Simulation summary

We ran HSE on Ga3 N4 Sc1 in Cm and found that its calculated electronic band gap is 3.4 eV.
When a S interstitial defect in N4 Sc1 Zr3 in Pm-3m is calculated with r²SCAN (remark: with one N atom pushed out of its site, with the framework broken), the binding energy Eb of one inserted S atom is -5.14 eV.
We ran HSE on Cs2 Se2 Zn1 in Ibam and found that its atomic volume is 36 A^3/atom.
When the Sb1 Tc2 Ti1 (311) surface in Fm-3m is calculated with r²SCAN, the surface energy per unit area is 2.0 J m-2.
We ran r²SCAN on the Hf1 Rh2 Sc1 (111) surface in Fm-3m and found that its surface energy per unit area is 1.8 J m-2.
When Pd5 Te6 in C2/m is calculated with r²SCAN, the magnetic moment is 0.0 μB per atom.
When Mg15 N24 Sn1 Ta8 in P1 is calculated with r²SCANh, the calculated electronic band gap is 2.2 eV.
We ran r²SCAN+rVV10 on the (013) surface of Pt2Mo-type VNi2 in Immm (no spin) and found that its E_vac − EF is 5.0 eV.
When a neutral Ni vacancy in Mg3NiO4 in Pm-3m is calculated with r²SCAN+U, the vacancy-induced change in total magnetic moment is 0.00 Bohr magnetons.
When Ge16 Mn1 O48 Sr15 in Cm is calculated with r²SCAN, the atomic volume is 11 A^3/atom.
When the (110) surface of ScIr2In in P4/mmm is calculated with r²SCAN, the E_vac − EF is 4.3 eV.
We ran HSE on K2Mn2C12O12·2H2O in P21/c and found that its calculated smallest direct gap is 3.69 eV.
When Mn2 Nb1 S6 in R-3 is calculated with HSE, the calculated electronic band gap is 0.0 eV.
We ran r²SCAN+rVV10 on Sb4 Se3 in R-3m and found that its incompressibility is 36 GPa.
We ran r²SCAN+rVV10 on the Ba2 In1 Te5 Y1 (061) surface in Cmc21 (remark: may be polar) and found that its surface energy per unit area is 0.5 J m-2.
We ran HSE on Mg2 Na3 S6 Sb1 in C2/m and found that its calculated smallest direct gap is 2.13 eV.